{"formula": "CH3CHCH* dissociation to CH3CCH* + H* over the Ru/Si-terminated CsCl-type RuSi(110) slab", "xc": "rev-vdW-DF2", "C-H distance in the transition state (breaking bond) [Å]": 1.60, "magnitude of the transition state's imaginary frequency (rigid slab) [cm-1]": 613, "net Bader charge on the adsorbate in the transition state [e]": -0.94, "zero-point correction to the forward barrier [eV]": -0.12}
{"formula": "amorphous In-Ga-Zn-O (In:Ga:Zn = 2:1:2)", "case": "In atom (bonded to 6 O; 3.57 Å from the defect) at interstitial H (charge -1; as H on metal; nearest metals Ga at 1.7 Å, Ga at 1.8 Å, In at 2.7 Å, Zn at 3.0 Å and Ga at 3.3 Å)", "xc": "r²SCAN", "remark": "not checked against measurements; a learned potential made the glass; usually not the lowest form at this charge; without the cell's charged background, about 0.2 eV higher per unit of positive charge; with the core hole its sign may differ", "initial-state In 1s binding-energy shift (relative to its element's mean in the defect-free film) [eV]": -0.26, "initial-state In 1s binding-energy shift (relative to the same atom without the defect) [eV]": -0.09}
{"formula": "*Al(CH3)ClI → *Al(CH3)I + *Cl on the Al/Sc-terminated Al3Sc(111) facet", "xc": "harmonic transition-state theory on r2SCAN+rVV10//rev-vdW-DF2", "remark": "the same calculation in rev-vdW-DF2 missed its lab check on barriers", "log10 of the forward rate constant in s⁻¹ (200 °C)": 8.4, "log10 of the forward rate constant in s⁻¹ (300 °C)": 9.1, "log10 of the forward rate constant in s⁻¹ (400 °C)": 9.6, "log10 of the backward rate constant in s⁻¹ (300 °C, per site at unit coverages)": 8.9, "log10 of the reaction probability per collision from the gas (300 °C)": 0.0}
{"formula": "gas-phase dissociative ionization e⁻ + SiH3(OPh) → SiH3⁺ + OPh + 2 e⁻", "xc": "B2GP-PLYP-D3(BJ)//ωB97X-D3(BJ)", "remark": "not checked against measurements; spin-contaminated", "thermochemical threshold energy at 0 K [eV]": 12.13}
{"formula": "indium gallium zinc oxide (ZnInGaO4)", "sg": "R3m", "case": "Y_In center, ordered model, neutral, 1e20 defects/cm³, averaged over directions", "xc": "HSE06 (partly with r2SCAN force constants) + T-matrix and Boltzmann transport", "remark": "the same calculation in r2SCAN missed its lab check; the real, disordered material conducts heat much less well", "lattice thermal conductivity at 300 K (with only the defect's mass change) [W/(m K)]": 25.1, "lattice thermal conductivity at 300 K (with only the defect's force-constant change) [W/(m K)]": 24.6}
{"formula": "amorphous HfO2 with 6.7 OH/nm²", "case": "reaction O-H* + O-Hf(C5H5)(NMe2)2* → (O)2Hf(C5H5)(NMe2)* + HNMe2 (later ligand exchange; following O-H* + HfCp(NMe2)3 → O-Hf(C5H5)(NMe2)2* + HNMe2; the grafted Hf is bonded to one O and one OH of the surface), 1.19 nm² cell", "xc": "ωB97M-V//r2SCAN+rVV10", "remark": "not checked against measurements; includes a rearrangement after desorption; one patch of a glass that a learned potential made", "desorption energy of the gaseous product [eV]": -0.27}
{"formula": "alpha-quartz SiO2", "sg": "P3221", "case": "Al migration by the interstitial mechanism, path: the lowest for long-range travel along one line, charge +3", "xc": "r²SCAN", "remark": "a rival form or path lies close; not checked against measurements", "migration volume (positive if pressure raises the barrier) [Å³]": -3.9, "slope of the migration barrier with tensile biaxial strain in the (001) plane [meV/%]": -20, "slope of the migration barrier with tensile strain under uniaxial stress along [100] (minimum over orientations) [meV/%]": -21, "slope of the migration barrier with tensile strain under uniaxial stress along [100] (maximum over orientations) [meV/%]": 11}
{"formula": "aqueous cleavage of the Si-O bond of Si(CH3)3-OSi(OH)3 (a cluster model of a silylated oxide or low-k film) by H2O2 (keeping its O-O bond)", "case": "3 further explicit waters, etchant at 1 mol/L, associative path", "xc": "PBE0-D3(BJ)/SMD//B3LYP-D4", "remark": "this method missed its lab check; the change with temperature is unreliable", "log10 of the Eyring rate per bond in s⁻¹ (80 °C, 1 mol/L of etchant)": -9.3}
{"formula": "gaseous SiH(NSi2H6)⁻", "case": "doublet, anion of: (disilylamido)hydridosilicon", "xc": "ωB97X-D3(BJ)", "Si-H distance (center to ligand) [Å]": 1.549, "Si-N distance (center to ligand) [Å]": 1.860, "H-Si-N angle (at the central atom) [degrees]": 93}
{"formula": "biaxially strained H-covered Si(001)-(2×1), ε = −3.0%", "case": "reaction PH3(g) + H* → PH2* + H2(g) (exchange with a surface group; the two bonds swap partners) at a surface Si atom, 2.22 nm² cell", "xc": "r2SCAN+rVV10", "length of the new P-Si bond in the product [Å]": 2.27}
{"formula": "gas-phase ligand exchange between TiI4 and AlH(CH3)2 to form TiHI3 and Al(CH3)2I", "xc": "PBE0-D3(BJ)//ωB97X-D3(BJ)", "remark": "not checked against measurements", "reaction enthalpy at 298 K [kJ/mol]": 12.9}
{"formula": "substitutional Mg at the Ti site 4.0 Å below the Al-terminated Al3Ti(110) surface", "xc": "rev-vdW-DF2", "height of Mg above the clean surface's top atoms [Å]": -3.85, "displacement of Mg from the lattice site [Å]": 0.18, "distance from Mg to the nearest Al [Å]": 2.76, "Bader charge of Mg [e]": 1.46, "largest displacement of a host atom [Å]": 0.29}
{"formula": "bare (0001) face of ruthenium", "case": "reaction MoO2Cl2 → MoOCl* + O* + Cl* (in which further bonds part too), 1.01 nm² cell", "xc": "r2SCAN+rVV10", "remark": "this method missed its lab check on barriers; a higher saddle may lie on the way; the adsorbed molecule has a nearly broken bond; the saddle may be that of another motion", "activation barrier (from the adsorbed state) [eV]": 0.59}
{"formula": "4H-silicon carbide", "case": "Ta_i center", "xc": "DD-RSH-CAM", "remark": "a lower state may be missing; this method missed its lab check on levels", "zero phonon line (hole capture at charge +1) [eV]": 1.78, "relaxation energy (hole capture at charge +1) [eV]": 0.32, "mean phonon energy (hole capture at charge +1) [meV]": 89, "lower bound on the Huang Rhys factor (hole capture at charge +1)": 3.6, "classical barrier to nonradiative capture (hole capture at charge +1) [eV]": 1.67, "emission peak if radiative (hole capture at charge +1) [eV]": 1.46}
{"formula": "crystalline W2(O2CCF3)4", "case": "molecules joined by long bonds, space group P-1, 1 formula unit per primitive cell, hypothetical packing copied from the Mo analogue", "xc": "rev-vdW-DF2", "density [g/cm³]": 3.399, "lowest optical phonon wavenumber at Γ [cm-1]": 38}
{"formula": "rock-salt TiN Σ17 (410)[001] symmetric tilt grain boundary", "xc": "RPBE", "remark": "not checked against measurements", "grain boundary energy [J/m²]": 1.597}
{"formula": "unimolecular decomposition of GeH2F2(g) to GeHF2(g) and H(g)", "xc": "r2SCAN-D4//ωB97X-D3(BJ)", "remark": "not checked against measurements", "bond dissociation energy at 0 K [eV]": 3.39}
{"formula": "bare Cu(111) surface versus a methylated amorphous SiO2 surface used to model SiOCH, with 2.8 Si-CH3 and 1.4 OH per nm²", "case": "initial uptake of RuO4 after the inhibitor 1-hexyne (100 Pa; a layer with a one-molecule gap in each cell wherever it stays), precursor at 10 Pa", "xc": "transition-state theory on optB88-vdW//r2SCAN+rVV10 (no better than guessing on published processes)", "remark": "r2SCAN+rVV10 missed its lab check on sticking probabilities; first steps on ideal surfaces, not a film's selectivity; one patch of a glass that a learned potential made; the slab may have a lower form; this approach missed its lab check on selectivity; uptake on Cu(111) may be too high; uptake on SiOCH may be too low", "log10 of the uptake rate on Cu(111) over that on SiOCH (150 °C)": 12.0, "log10 of the uptake rate on Cu(111) over that on SiOCH (250 °C)": 10.5, "log10 of the uptake rate on Cu(111) over that on SiOCH (350 °C)": 9.5}
{"formula": "monoclinic zirconia", "sg": "P2_1/c", "case": "Y_Zr center", "xc": "r²SCAN", "remark": "this charge state isn't settled", "Bader charge of the Y atom (defect charge +1) [e]": 2.23}
{"formula": "the reactant complex of the gas-phase reaction Hf(CH3O)3Cp + SiH(NH2)3 → HfH(CH3O)3 + Si(NH2)3(cyclo[CHCHCHCHCH])", "case": "singlet; second reactant: a molecular model of a hydride on nitride; surface modeled: silicon nitride", "xc": "ωB97X-D3(BJ)", "entropy at 298 K and 1 bar relative to the separated reactants [J/(mol K)]": -222.0, "Hf-N distance (additional bond between the two reactants) [Å]": 2.32, "Hf-N Mayer bond order (additional bond between the two reactants)": 0.47, "O-Si distance (additional bond between the two reactants) [Å]": 2.02, "O-Si Mayer bond order (additional bond between the two reactants)": 0.42, "total Hirshfeld charge on the first reactant's atoms [e]": 0.03}
{"formula": "amorphous Ta2O5 with 4.7 OH/nm²", "case": "HfCl4 adsorbed on a full inhibitor layer of (dimethylamino)trimethylsilane (bound by SiMe3(NMe2) + H* → SiC3H9* + C2H7N; 3.9 per nm²), 1.27 nm² cell, gas at 10 Pa", "xc": "transition-state theory on ωB97M-V//r2SCAN+rVV10", "remark": "not checked against measurements; one patch of a glass that a learned potential made; the slab has a lower form; with estimated vibrations", "log10 of the equilibrium fractional coverage by the intact molecule, ignoring reactions (250 °C)": -8.9}
{"formula": "C54 titanium disilicide", "case": "r2SCAN structure, axes a < b < c", "xc": "HSE06 + Boltzmann transport with a constant relaxation time", "remark": "the same calculation in r2SCAN missed its lab check on Hall coefficients for a constant mean free path; the mean Hall coefficient's sign depends on the scattering that is assumed", "ordinary weak-field Hall coefficient at 295 K (negative if electron-like) (field along a) [×10⁻¹⁰ m³/C]": 0.027, "ordinary weak-field Hall coefficient at 295 K (negative if electron-like) (field along b) [×10⁻¹⁰ m³/C]": -1.36, "ordinary weak-field Hall coefficient at 295 K (negative if electron-like) (field along c) [×10⁻¹⁰ m³/C]": -0.773, "ordinary weak-field Hall coefficient at 295 K (negative if electron-like) (averaged over directions) [×10⁻¹⁰ m³/C]": -0.701}
{"formula": "bare amorphous Al2O3", "case": "ligand transfer O* + CCl4 → O-CCl3* + Cl*, which hands Cl to a top Al atom (originally bonded to 3 O), 1.11 nm² cell", "xc": "r2SCAN+rVV10", "remark": "not checked against measurements; one patch of a glass that a learned potential made", "adsorption energy before reaction (negative if bound) [eV]": -0.67, "reaction energy (from the separated reactants to the product) [eV]": -2.50}
{"formula": "Ta2Be", "sg": "I4/mcm", "case": "r2SCAN structure", "xc": "HSE", "mean Fermi velocity [×10⁵ m/s]": 5.23}
{"formula": "In adatom on bare GaN(10-10)", "case": "unreacted with the surface", "xc": "r2SCAN+rVV10", "remark": "this method missed its lab check", "binding energy against the free atom (positive if bound) [eV]": 2.32}
{"formula": "fourth transition state in the aqueous cleavage of the Si-F bond of SiF3-F by NH3", "case": "3 further explicit waters, etchant at 1 mol/L, associative path; at this point: Si-F breaks and 3 H transfers", "xc": "ωB97M-V/SMD//B3LYP-D4", "Si-F Wiberg bond order (bond to the leaving group)": 0.14, "intrinsic atomic orbital charge on the central Si [e]": 1.99, "intrinsic atomic orbital charge on the leaving F [e]": -0.55}
{"formula": "a-Ga2O3", "case": "Ga atom (bonded to 4 O at 1.83 to 1.93 Å), defect-free, quenched sample 1", "xc": "r²SCAN", "remark": "such values missed their lab check; a learned potential made the glass", "quadrupole coupling C_Q of ⁷¹Ga [MHz]": -12.3, "field-gradient asymmetry η": 0.07}
{"formula": "α-AlF3(01-12) + 1 AlF3", "case": "reaction Al* + 3 F* + SiI4(g) → AlF2I(g) + SiFI3(g) at the added Al atom (originally bonded to 5 F), 1.92 nm² cell", "xc": "r2SCAN+rVV10", "remark": "this method missed its lab check on which materials etch", "overall reaction energy per atom removed [eV]": 3.26}
{"formula": "adsorbate-free W (110) facet", "case": "C atom (bonded to 3 H and Si; one of 5 alike) of intact adsorbed SiMe3(NHSiMe3), coverage 0.88 per nm²", "xc": "r2SCAN on r2SCAN+rVV10 geometries", "remark": "at best metastable, as a reacted form is lower; the hole is probably overscreened in this small cell; a charge-transfer final state, so the main line may lie higher", "Bader charge of C (with the core hole, counting its charge) [e]": -1.39, "adsorbate's gain of Bader electrons with the core hole (which overstates the charge transfer)": 0.51}
{"formula": "gaseous SnF4(CO)", "case": "name: carbonyltetrafluorotin", "xc": "PBE0-D3(BJ)//ωB97X-D3(BJ)", "remark": "not checked against measurements", "vertical ionization energy [eV]": 13.79, "vertical electron affinity [eV]": 1.04, "adiabatic electron affinity (the anion is in loosely held pieces) [eV]": 2.34, "anion vertical detachment energy (the anion is in loosely held pieces) [eV]": 4.09}
{"formula": "wurtzite GaN(0001) capacitor with short-circuited Cr(110) electrodes", "case": "8 cation planes thick, bcc Cr strained to fit the film, single domain", "xc": "LDA on r2SCAN+rVV10 geometries", "remark": "the same calculation in HSE06 missed its lab check; an interface reacted; sensitive to spin; carriers spilled into the film in r2SCAN+rVV10, so barriers and fields reflect a pinned band edge, not the interface; in GaN, electron barriers came out too high and hole barriers too low", "electron barrier (interface that the polarization points away from) [eV]": -0.21, "electron barrier (interface that the polarization points toward) [eV]": 1.19, "hole barrier (interface that the polarization points away from) [eV]": 2.15, "hole barrier (interface that the polarization points toward) [eV]": 0.76}
{"formula": "PF3 adsorbed on Rh(111) precovered with 5.1 P per nm²", "case": "1.57 nm² cell", "xc": "rev-vdW-DF2", "remark": "the surface itself rearranges", "shortest bond from adsorbate P to surface Rh [Å]": 2.16, "F-P bond length within the adsorbate [Å]": 1.58}